Calculated properties

| crystal | space group | system | theory | remark | result |
|---|---|---|---|---|---|
| zirconium titanium oxide Zr3TiO8 | No. 121 | neutral O-site vacancy (3-fold site), 24-site supercell | PBE0 | - | calculated widest gap near the Fermi level 3.065 eV; calculated gap between filled and empty levels 2.299 eV |
| BaSrTi2O6 | Pm | neutral O interstitial, 30-atom cell, from the pure elements | revPBE | doubtful: it includes the strain energy of another functional's geometry | formation energy 2.45 eV |
| magnesium scandium sulfide | No. 141 | Sc-site In, 1-in-8 replacement | PBEsol | - | lattice constant a 7.506 Å; lattice constant c 10.60 Å; mean distance from the doped site to its 6 nearest neighbours 2.614 Å; change in volume per atom 0.752 % |
| Be3ZnS2Te2 | R3m | (11-20) surface, 7.7 Å film | vdW-DF-cx | - | ionization energy 5.62 eV |